{"formula": "RuZn16Si15O48", "sg": "P1, No. 1", "xc": "r2SCAN", "net magnetization [μ_B/atom]": 0.00}
{"formula": "Ti5MgO10", "sg": "P21, No. 4", "xc": "r2SCAN+U", "mean atomic volume [A^3/atom]": 11.6}
{"formula": "Ti2PbO6", "sg": "Pbcn, No. 60", "xc": "HSE06", "theoretical E_g (direct) [eV]": 3.44}
{"formula": "TcTi15S32", "sg": "Cm, No. 8", "xc": "r2SCANh", "mean atomic volume [A^3/atom]": 19.7}
{"formula": "ZrPd6Tl", "sg": "P4/mmm", "xc": "r2SCAN", "E_f [eV atom⁻¹]": -0.59}
{"formula": "Al2Sr3As4", "sg": "C2/c, No. 15", "xc": "r2SCAN+rVV10", "bulk modulus [GPa]": 51}
{"formula": "Hf4SnC3", "sg": "P63/mmc", "case": "(0001) surface", "xc": "r2SCAN+rVV10", "γ_surf [J/m2]": 2.21}
{"formula": "ZB InAs", "expt.": "density = 5.667 g/cm³ (cubic, 300 K), cohesive energy = 139.8 kcal/mol (sphalerite, heat of atomization from formation and evaporation heats)", "xc": "r2SCAN+rVV10", "crystallographic density D_x [g cm⁻³]": 5.60, "energy of cohesion [eV atom⁻¹]": 3.21}
{"formula": "Ag2GeTe3(010)", "sg": "Imm2, No. 44", "xc": "r2SCAN+rVV10", "WF [eV]": 4.94}
{"formula": "Zn15Ag2Sc2(0001)", "sg": "R-3m, No. 166", "xc": "RPBE", "remark": "on the ScZn3 side of (0001), C next to Sc, H to Sc and Zn", "dissociative adsorption barrier of gas-phase CH4 (RPBE) [eV]": 1.391, "RPBE transition-state energy for CH4 dissociation [eV]": 1.39}
{"formula": "ZrCs4Te4", "sg": "C2/c, No. 15", "xc": "r2SCAN", "mean atomic volume [A^3/atom]": 52.4}
{"formula": "Pt2TiMg", "sg": "P4/mmm, No. 123", "xc": "r2SCAN", "E_f [eV atom⁻¹]": -0.97}
{"formula": "ordered KBr0.8Cl0.2", "sg": "I4/m, No. 87", "xc": "r2SCAN+rVV10", "net magnetization [μ_B/atom]": 0.00}
{"formula": "CuCeAsN", "sg": "P4/nmm, No. 129", "xc": "r2SCAN", "crystallographic density D_x [g cm⁻³]": 7.25, "signed distance to the hull of all other phases (positive above) [meV per atom]": -22, "energy of cohesion [eV atom⁻¹]": 4.91, "total DOS at the Fermi energy [per eV per atom]": 0.45}
{"formula": "ordered Hg0.125Zn0.875TeO4", "sg": "C2, No. 5", "xc": "r2SCANh", "mean atomic volume [A^3/atom]": 11.4}
{"formula": "B2 MgLa", "xc": "r2SCAN", "net magnetization [μ_B/atom]": 0.00}
{"formula": "RhNi3Ge8(221)", "sg": "Pm-3m, No. 221", "case": "nonmagnetic calculation", "xc": "RPBE", "γ_surf [J/m2]": 0.65}
{"formula": "Bi2AlS4Cl", "sg": "C2/m", "xc": "HSE06+D3", "theoretical energy band gap [eV]": 2.42}
{"formula": "Ga10NiLa2", "sg": "I4/mmm, No. 139", "xc": "r2SCAN+rVV10, at 300 K with vibrations", "phonon-corrected volume V at 300 K from the r2SCAN meta-GGA [A^3/atom]": 18.93}
{"formula": "IrMgO4", "sg": "P21/c, No. 14", "case": "neutral O monovacancy", "xc": "PBEsol", "total magnetic moment difference (cell with one vacancy minus perfect cell) [μ_B]": 1.15}
{"formula": "GaSiTe", "sg": "R-3m, No. 166", "xc": "r2SCAN+D4", "mean atomic volume [A^3/atom]": 26.7}
{"formula": "ScBi3O6", "sg": "Cc, No. 9", "case": "nonmagnetic calculation", "xc": "r2SCAN", "E_f [eV atom⁻¹]": -1.85}
{"formula": "IrMn2", "sg": "Cmmm, No. 65", "xc": "r2SCAN", "E_f [eV atom⁻¹]": -0.42}
{"formula": "ZrMgN2", "sg": "P63/mmc, No. 194", "xc": "HSE06", "theoretical energy band gap [eV]": 1.10}